rev-vdW-DF2 gives CH<sub>3</sub>C(CH)NC(CH<sub>2</sub>)NC(CH<sub>2</sub>)CH<sub>3</sub> adsorbed on Al/Cu-terminated η2-CuAl(001) (axes b < c < a) a shortest bond from adsorbate C to surface Cu of 2.04 Å, a shortest bond from adsorbate C to surface Al of 2.10 Å, a shortest bond from adsorbate N to surface Al of 1.95 Å, a longest C-C bond length within the adsorbate of 1.51 Å and a longest C-N bond length within the adsorbate of 1.44 Å.